First-principles data

With transition-state theory on rev-vdW-DF2//r2SCAN+rVV10 (no better than guessing on published processes), we obtain for the initial uptake of tetrakis(tert-butoxo)hafnium with no inhibitor on Ru(0001) + 0.25 ML O (hcp, 2×2) vs. amorphous HfO₂, 6.7 OH/nm² (precursor at 10 Pa) (remark: this method missed its lab check on sticking probabilities; first steps on ideal surfaces, not a film's selectivity; one patch of a glass that a learned potential made; this approach missed its lab check on selectivity; uptake on O-covered Ru may be too high) a log10 of the O/Ru-to-HfO₂ uptake rate ratio at 150 °C of 0.0 and a log10 of the O/Ru-to-HfO₂ uptake rate ratio at 250 °C of -0.4.